Compound; Space group; expt.; Method; Result
Mg2TiO4; P4122; density = 3.52 g/cm³ (tetragonal); r2SCANh; "computed least direct gap 4.94 eV; density 3.58 g/cm³; energy above competing phases 5 meV/atom"
Cs2CdTcCl6; Fm-3m; -; DFT-r2SCAN; computed least direct gap 1.21 eV
K2SnSe2; Pnma; -; DFT-r2SCAN; computed least direct gap 0.58 eV
Eu2GaO4; I4/mmm; -; DFT-r2SCAN; volume 13 Å³ per atom
sodium yttrium double carbonate; R-3c; -; an optimally tuned hybrid (PBE-based, with a spin-orbit correction); computed excess of the least direct gap over the band gap, by the optimally tuned hybrid 0.37 eV
BaFeSi2O6; I4/mmm; -; r2SCAN+rVV10; net moment 0.0 μB per atom
UN2; Pnma; -; DFT-r2SCAN; bulk modulus 200 GPa
PtZn; Pm-3m; -; DFT-PBE; energy of formation -0.5 eV per atom